{"compound": "amorphous Hf51La29Sc20 oxynitride with 19% N", "method": "r²SCAN+rVV10", "remark": "a learned potential made the glass", "k_min(300 K) in the Cahill-Pohl model [W/m-K]": 0.85, "Cahill–Pohl κ_min(T → ∞) [W/m-K]": 0.94, "longitudinal elastic wave speed [km s⁻¹]": 4.81, "v_T [km s⁻¹]": 2.47}
{"compound": "a-Si₈₉B₁₁ (at.%, 2.244 g/cc)", "method": "r²SCAN+rVV10", "remark": "a learned potential made the glass; this method failed its lab check; its conductivities tend to be low", "harmonic (Allen-Feldman) thermal conductivity at 600 K [W/m-K]": 0.823}
{"compound": "a-(Ta₂O₅)₀.₈₂(La₂O₃)₀.₁₈", "method": "r²SCAN+rVV10", "remark": "a learned potential made the glass", "ρ [g/cc]": 7.446, "modulus of elasticity in tension [GPa]": 83.687, "cation coordination number (mean)": 6.006, "bond length averaged over all bonds [Å]": 2.084, "E_form [eV per atom]": -3.173}
{"compound": "a-Ta₆₂Nb₆B₂₆N₆", "method": "r²SCAN", "remark": "a learned potential made the glass", "ρ [g/cc]": 14.0}
{"compound": "a-Al₂₅Hf₁₂.₅O₆₂.₅ (at.%)", "system": "substitutional Ce impurity at the Hf site", "method": "HSE06", "remark": "this method failed its lab check; a learned potential made the glass", "σ[ε(+1/0)] over sites, level referenced to the VBM [eV]": 0.32, "σ[ε(0/-1)] over sites, level referenced to the VBM [eV]": 0.48}
{"compound": "amorphous 61.3La₂O₃·18.9Al₂O₃·19.8SiO₂", "method": "r²SCAN", "remark": "a learned potential made the glass", "static dielectric constant ε_0": 19.483}
{"compound": "amorphous 26.9Y₂O₃·46.2SiO₂·20.8B₂O₃·6.2Al₂O₃", "method": "r²SCAN+rVV10", "remark": "a learned potential made the glass", "k_min(300 K) in the Cahill-Pohl model [W/m-K]": 1.1, "Cahill–Pohl κ_min(T → ∞) [W/m-K]": 1.3, "longitudinal elastic wave speed [km s⁻¹]": 6.06, "v_T [km s⁻¹]": 3.24}
{"compound": "amorphous 25.8Al₂O₃·42.8HfO₂·31.4SiO₂", "method": "r²SCAN+rVV10", "remark": "a learned potential made the glass", "c_v (harmonic, 500 K) [kJ/(kg K)]": 0.547, "c_v (harmonic, 600 K) [kJ/(kg K)]": 0.574}
{"compound": "amorphous 76.5SnO₂·16.7In₂O₃·6.8Al₂O₃", "method": "r²SCAN+rVV10", "remark": "a learned potential made the glass", "optical dielectric constant": 4.19, "static dielectric constant ε_0": 14.2}
{"compound": "amorphous 26.6Al₂O₃·53.2SrO·20.3SiO₂", "method": "HSE06", "remark": "a learned potential made the glass", "calculated energy gap including band tails [eV]": 4.932}
{"compound": "Zr₇₆Ni₂₄ metallic glass", "method": "r²SCAN", "remark": "a learned potential made the glass", "ρ [g/cc]": 6.92}
{"compound": "a-Ag₇Ge₂₃Te₇₀", "method": "r²SCAN with HSE06's shift", "remark": "a learned potential made the glass", "index of refraction at 1550 nm": 4.924}